Task: estimate the r2SCAN result for Ba$_2$PaIrS$_6$ [Fm$\bar{3}$m, cubic].
Answer: formation energy from the elements -1.8 eV per atom

Q: What does r2SCAN give for RbLaSi(CN2)4 [I-4]?
A: The formation energy from the elements is -0.6 eV per atom.

Task: estimate the r2SCAN result for Sr$_4$Pd$_3$Ag [Pmm2, orthorhombic].
Answer: formation energy from the elements -0.5 eV per atom

Q: What does r²SCAN+U give for NiMnO$_2$(OH) [Cmc2$_1$, orthorhombic]?
A: The formation energy from the elements is -1.5 eV per atom.

Q: What does r2SCAN give for Ca2BN2Cl [R-3m]?
A: The formation energy from the elements is -1.8 eV per atom.

Q: What does r²SCAN+rVV10 give for TlGdSe$_2$ [R$\bar{3}$m, rhombohedral]?
A: The formation energy from the elements is -1.6 eV per atom.

Task: estimate the r²SCAN+rVV10 result for La3YP4 [P2/c].
Answer: formation energy from the elements -1.8 eV per atom

Q: What does r²SCAN+rVV10 give for BaS$_2$F$_{10}$ [C2/c, monoclinic]?
A: The formation energy from the elements is -2.3 eV per atom.